Calculated properties

Formula & Symmetry & Case & Functional & Remark & Result \\
\hline
4H-silicon carbide & P6_3mc, No. 186 & H interstitial neighboring a C interstitial, 4H polytype, charge 0, spin 1/2, about Cs symmetry & DD-PBE0 on HSE06 geometries & - & combined contribution of all carbon atoms to the net spin magnetisation 0.81 electrons; combined contribution of all hydrogen atoms to the net spin magnetisation 0.01 electrons; combined contribution of all silicon atoms to the net spin magnetisation 0.18 electrons \\
sublimation 1/2 In2(dmae)2(Me)4(s) → InC6H16NO(g) & - & molecular crystal, space group Pccn, 4 formula units per primitive cell & r2SCAN-D4//rev-vdW-DF2 & the same calculation in rev-vdW-DF2 missed its lab check on differences between like compounds & energy of sublimation in the static-lattice approximation 133.0 kJ/mol; heat of sublimation at 298 K (approximated as static energy − 2RT) 128.0 kJ/mol \\
B substituting for Si at the Σ11 (113)[1-10] symmetric tilt grain boundary in fluorite CoSi2 & - & 1.07 solute atoms per nm² & DFT (PBEsol) & not checked against measurements & ΔE_seg, most stable site, referenced to the like site in bulk CoSi2 (negative for binding) -1.24 eV \\
polar orthorhombic (Pca21) Hf0.5Zr0.5O2 with Ce on 12.5% of the cation sites & - & (111) film at +2% biaxial strain, one quasi-random Hf14Zr14Ce4O64 cell, single domain, axis 1 the long one and 3 along the polarization as counted from fluorite & r2SCAN meta-GGA & not checked against measurements & piezoelectric tensor element e33 -1.54 C/m²; piezoelectric tensor element e31 -2.98 C/m²; piezoelectric tensor element e32 -1.88 C/m²; piezoelectric tensor element e15 -0.47 C/m²; piezoelectric tensor element e24 0.61 C/m² \\
fourth intermediate in the aqueous cleavage of the Si-N bond of Si(NH2)3-NHSi(CH3)3 (a cluster model of SiCN) by acid hydrolysis with H3O⁺ & - & 3 further explicit waters, etchant at 1 mol/L, associative path; at this point: adduct & B3LYP-D4/C-PCM & - & Si–N distance to the leaving group 1.853 Å; silicon–oxygen distance in the new bond 1.629 Å; ∠(new bond, bond to LG) 111 ° \\
Gd+Ta co-substituted Hf0.5Zr0.5O2 with the tetragonal P42/nmc structure (cation-site fractions: 6.25% Gd, 6.25% Ta) & - & stress-free, one quasi-random Hf14Zr14Gd2Ta2O64 cell & DFT (PBEsol) & not checked against measurements & pseudocubic short-axis length 5.072 Å; intermediate axis length of the pseudocubic unit cell 5.084 Å; longest cell edge in the pseudocubic setting 5.184 Å \\
gas-phase reaction Al(C2H5)2Br → Al(C2H5)(CH2)Br + CH3 & - & - & a collision-limit estimate on PBE0-D3(BJ) with Lindemann falloff & not checked against measurements & lg(k_upper / s⁻¹) at 300 °C, 100 Pa of N2 -11.8 \\
gaseous Ti(C5Me5)(OMe)2 & - & name: dimethoxo(pentamethylcyclopentadienyl)titanium & B2GP-PLYP-D3(BJ)//ωB97X-D3(BJ) & not checked against measurements; a ground state's spin is unsure; more diffuse functions might bind the anion more; the ion is at best metastable & EA_adiab -0.10 eV; anion vertical electron detachment energy (VEDE) 0.03 eV \\
dissociation of adsorbed CH3CH(CH3)CH3 into adsorbed CH3C(CH3)CH3 and H on Ru(0001) & - & - & harmonic transition-state theory on RPBE//rev-vdW-DF2 & - & log10 of the reverse reaction rate per site in s⁻¹ at unit coverages and 300 °C 8.3; log10 of the reactive sticking probability at 300 °C -15.1 \\
amorphous oxide with a metal composition of In:Ga:Zn = 4:1:1 & - & In atom (bonded to 6 O at 2.07 to 2.39 Å), defect-free, quenched sample 1 & LAK on r2SCAN geometries & such values missed their lab check, which had only other elements; a learned potential made the glass; the sign means little, as η is near 1 & C_Q(¹¹⁵In) 183 MHz \\
hydroxylated α-cristobalite SiO2(101) (single silanols, 4.9 OH/nm²) & - & C atom (in C7H11HfO2; bonded to 3 H and C) of the adsorbed product of the step O-Hf(MeCp)2(OMe)* + H2O → O-Hf(MeCp)(OH)(OMe)* + MeCpH (earlier: Hf(MeCp)2Me(OMe) binds at O-H and loses Me as CH4), coverage 0.61 per nm² & PBEsol ΔSCF on r2SCAN+rVV10 geometries & not checked against measurements; the product may have lower forms & core-level C 1s binding-energy shift (relative to C bonded to 3 H and C in gaseous Hf(MeCp)2Me(OMe)) 0.14 eV \\
amorphous In-Ga-O with In:Ga = 3:1 & - & O atom (bonded to 2 In and 2 Ga; 3.92 Å from the defect) at interstitial H (charge +1; as a hydroxyl; nearest metals In at 2.4 Å, Ga at 2.6 Å, In at 2.7 Å, In at 2.9 Å and Ga at 3.2 Å) & HSE06 on r2SCAN geometries & such values missed their lab check; a learned potential made the glass & ¹⁷O quadrupole coupling C_Q (eQV_zz/h) 3.12 MHz \\